{"compound": "Si", "system": "substitutional sulfur impurity", "method": "DFT-HSE06", "remark": "unreliable, as a larger cell changes the relaxation energy greatly", "relaxation energy (electron capture at charge +2) [eV]": 0.09}